With DFT-PBEsol, we obtain for TiPdAu6 in C2/m (-1% uniaxial strain along [100]) a DOS near E_F (about ±0.2 eV) of 0.584 states/eV per atom, an energy difference ΔE with respect to the unstrained lattice of 0.421 meV per atom and a uniaxial stress (tension positive) of -0.885 GPa.